First-principles data

According to DFT (PBEsol), K2Cd2F4BrCl (I4mm, No. 107) (remark: doubtful) has a hole effective mass mh* harmonically averaged over directions of 2.268 mₑ. According to HSE06 hybrid DFT, Cu2As (Immm, No. 71) has a density of electronic states g(E) within roughly 0.2 eV on either side of the Fermi level of 0.229 states/eV per atom and a mean Fermi speed of 9.468 10⁵ m/s. At the r2SCAN meta-GGA level, Ti3C2N (I4/mmm) shows a crystallographic density Dx of 5.079 g/cm³, an avg. NN distance rNN of 2.138 Å, an a-axis length of 3.036 Å, a c lattice constant of 12.88 Å and a Ti-site bond length averaged over the 6 nearest neighbours of 2.147 Å. At the DFT (PBEsol) level, C15 YbCo2 ((001) plane strained biaxially by +3%) (remark: doubtful) shows a magnetization M of 0.9 μB/atom. At the HSE06 hybrid DFT level, aluminium monoselenide (Immm, No. 71) shows a density of electronic states g(E) within roughly 0.4 eV on either side of the Fermi level of 0.357 states/eV per atom. According to DFT (PBEsol), ordered In0.5Al1.5NAs (P3m1, No. 156) ((11-20) plane strained biaxially by -1%) has a density of electronic states g(E) within roughly 0.2 eV on either side of the Fermi level of 0.080 states/eV per atom, an energy relative to the unstrained structure of 1.887 meV per atom and an average of the two in-plane principal stresses (tension taken as positive) of -1.688 GPa. At the WC level, Sc2TiNbGe2 (P-4m2, No. 115) (remark: doubtful: it includes the strain energy of another functional's geometry) shows an enthalpy of formation of -0.7 eV atom⁻¹. At the PET-OMAD-S (machine-learned potential) level, B-ditantalum pentoxide (under biaxial strain of -1.5% in the (001) plane, other dimensions fixed) shows an energy relative to the unstrained structure of 5.540 meV per atom and an average of the two in-plane principal stresses (tension taken as positive) of -5.119 GPa. According to rVV10, Y5C (R-3m, No. 166) has a frequency of the lowest Γ-point optical mode (negative values denote imaginary frequencies) of 29.62 cm^-1. According to HISS, MoSi (P4/nmm) has a volume per atom of 14 Å^3/atom. According to HSEsol, ordered Rb1.5K0.5Se (P-4m2, No. 115) has a computed energy gap of 2.6 eV. At the r2SCAN meta-GGA level, TaIr3Al2 (P4/mmm, No. 123) shows a phonon resistivity ρph perpendicular to c at room temperature of 5.767 micro-ohm cm, a phonon resistivity ρph parallel to c at room temperature of 5.701 micro-ohm cm and a mean free path of electrons at room temperature of 32.17 nm. At the r²SCAN+D3(BJ) level, In4SeS3 (Cm) (+1% biaxial strain in the (100) plane) shows an energy relative to the unstrained structure of 1.549 meV per atom and an average of the two in-plane principal stresses (tension taken as positive) of 0.894 GPa. According to DFT (PBEsol), TlInCd2F4Cl2 (I4mm) (at 4 GPa) (remark: without LO-TO splitting) has a top zone-centre optical mode of 452 cm^-1. According to r²SCAN+D3(BJ), Ga2AlB2N5 (Cm, No. 8) has a volume per atom of 9 Å^3/atom. According to HSE06 hybrid DFT, Ba3Pt2AuAs3 (R32) has a computed energy gap of 0.0 eV. At the SevenNet-l3i5 (machine-learned potential) level, TiMnAu4 (C2/m, No. 12) shows a frequency of the lowest Γ-point optical mode (negative values denote imaginary frequencies) of 56.49 cm^-1. At the DFT (PBEsol) level, Ti4Ga3Si5 (Cm) shows a density of electronic states g(E) within roughly 0.4 eV on either side of the Fermi level of 0.442 states/eV per atom, an arithmetic mean of the Voigt and Reuss shear moduli of 97.16 GPa, a VRH-averaged elastic modulus E of 233.7 GPa, a Poisson's ratio from the Hill-averaged bulk and shear moduli of 0.203, an isotropic aggregate VP of 7.117 km s⁻¹ and a S-wave velocity of the polycrystalline material of 4.345 km s⁻¹. At the r2SCAN meta-GGA level, VRh4 (I4/m) shows a volume per atom of 14 Å^3/atom. At the r²SCAN+D3(BJ) level, Ba3Lu4O9 (R32, No. 155) shows a frequency of the lowest Γ-point optical mode (negative values denote imaginary frequencies) of 27.91 cm^-1, a mean electronic dielectric constant ε∞ of 4.037, a mean long-wavelength refractive index of 2.009 and a signed birefringence (nε − nω) of 0.043. According to EAM (force field), MgTiAuCu (F-43m) has a frequency of the lowest Γ-point optical mode (negative values denote imaginary frequencies) of 122.6 cm^-1. According to r2SCAN meta-GGA, CsCl-type PdAl (+2.25% shear, axes [110] and [001]) has an avg. NN distance rNN of 2.615 Å, a shortest Pd–X distance (X in the first shell) of 2.615 Å and a longest Pd bond length in the first coordination shell of 2.671 Å. At the MS2 level, Sn2Si2Ge3C (Cmm2, No. 35) shows a computed energy gap of 0.0 eV. At the r²SCAN+rVV10 level, TiMoSe2Te2 (P-6m2, No. 187) shows an enthalpy of formation of -0.6 eV atom⁻¹. According to r2SCAN meta-GGA, A15 Cr3Ge ((111) plane strained biaxially by -3%) has a frequency of the lowest Γ-point optical mode (negative values denote imaginary frequencies) of 168.8 cm^-1. According to DFT-LDA, NaInRuH6 (P312, No. 149) has a frequency of the lowest Γ-point optical mode (negative values denote imaginary frequencies) of 98.93 cm^-1, a mean electronic dielectric constant ε∞ of 5.008, a mean long-wavelength refractive index of 2.238 and a signed birefringence (nε − nω) of -0.628. According to DFT (PBEsol), NaLiZnTe2 (P3m1, No. 156) (remark: doubtful) has an εs of 12. At the PET-OMAD-S (machine-learned potential) level, hafnium diantimonide (P4/nmm, No. 129) (+4.5% shear, axes [110] and [001]) (remark: without LO-TO splitting) shows a top zone-centre optical mode of 204 cm^-1. According to r2SCAN meta-GGA, KAlSbH (R3m, No. 160) ((0001) plane strained biaxially by +1%) has a volume per atom of 27 Å^3/atom. At the DFT-LDA level, ordered Sn0.2Ge0.8 (R3m, No. 160) (P = 1.5 GPa) shows a volume per atom of 23 Å^3/atom. At the HSE06 hybrid DFT level, NbPt2 (I4/mmm, No. 139) (remark: without LO-TO splitting) shows a top zone-centre optical mode of 177 cm^-1. According to AM05, ordered In0.5Al0.5P0.125As0.875 (R3m, No. 160) (remark: doubtful: it includes the strain energy of another functional's geometry) has an enthalpy of formation of -0.3 eV atom⁻¹.